Task: estimate the transition-state theory on HSE06-D3(BJ)//r²SCAN+rVV10 result for the reaction C4H12NSi* + H2O → C4H13NOSi + H* at a full inhibitor layer of bis(dimethylamino)dimethylsilane (bound by SiMe2(NMe2)2 + H* → SiC4H12N* + C2H7N; 2.1 per nm²) on amorphous SiO2 with 4.1×10¹⁴ OH/cm² (1.45 nm² cell, gas at 10 Pa) (remark: r2SCAN+rVV10 missed its lab check on layers' densities and losses; one patch of a glass that a learned potential made; the loss may only thin the layer; the slab has a lower form).
Answer: log10 of the net rate per site in s⁻¹, ignoring competing reactions (150 °C) -12.7, log10 of the net rate per site in s⁻¹, ignoring competing reactions (250 °C) -10.3, log10 of the net rate per site in s⁻¹, ignoring competing reactions (350 °C) -8.7 and log10 of the net rate per site in s⁻¹, ignoring competing reactions (450 °C) -7.5

Q: What does LAK on r²SCAN geometries give for an In atom (bonded to 5 O; to 6 O without the defect; 3.39 Å from the defect) at interstitial H (charge -1; as a hydroxyl; nearest metals Ga at 2.3 Å, Ga at 2.4 Å, Ga at 3.0 Å, Ga at 3.0 Å and Ga at 3.1 Å) in amorphous InGaZnO4 of low density (5.53 g/cm³) (remark: such values missed their lab check, which had only other elements; a learned potential made the glass; metals trap two of the electrons, and in HSE06 such forms are almost never as stable as charge +1; includes a lasting rearrangement of the glass)?
A: The quadrupole coupling C_Q of ¹¹⁵In is -114 MHz.

Q: What does r²SCAN + Landauer transport give for the asymmetric 45.0° grain boundary (4 -4 1)/(-1 -14 10) (Σ99) in CsCl-type NiAl (remark: this method missed its lab check on pure metals' clean boundaries; a form of nearly equal energy has another resistance)?
A: The specific resistance is 0.760 fΩ m², the mean electron reflection probability (incident from the (4 -4 1) grain) is 44.3 %, the mean electron reflection probability (incident from the (-1 -14 10) grain) is 43.8 % and the Landauer conductance per area is 0.5795 ×10¹⁵ S/m².

Task: estimate the RPBE//rev-vdW-DF2 result for the conversion of adsorbed RuH2(PF3)4 and adsorbed hydrogen into adsorbed RuH(PF3)4 and adsorbed H2 on Ru(0001) (remark: this method puts whole depositions too far uphill; an adsorbed state has a lower form, perhaps behind a barrier; a bond is so stretched that an adsorbate may be little more than its pieces).
Answer: reaction energy (each species adsorbed separately) -0.18 eV